Simulation summary

With r²SCAN+rVV10, we obtain for the RhAl/Zn0.67Mg0.33O/RhAl stack in short circuit ((0001)-oriented wurtzite film, Rh-terminated (001) electrodes) (8 cation monolayers, alloy ordered with zigzag chains of the minor cation, misfit taken up by straining the CsCl-type RhAl, atomically abrupt interfaces, no domain walls) (remark: not checked against measurements) a min. principal electrode strain for lattice matching to the film (tensile > 0) of -5.8 % and a maximum principal strain of the electrode matched to the film (tensile positive) of -2.0 %.

Calculations on the ZrN/o-Hf0.5Zr0.5O2/ZrN stack in short circuit ((001)-oriented Pca2_1 film, N-terminated (111) electrodes) (8-cation-layer ordered-alloy film, NaCl-type ZrN coherently strained to it, single domain, atomically abrupt interfaces, cubic fluorite as the polarization reference) with r²SCAN+rVV10 (remark: not checked against measurements) yield a min. principal electrode strain for lattice matching to the film (tensile > 0) of -6.7 % and a maximum principal strain of the electrode matched to the film (tensile positive) of -6.4 %.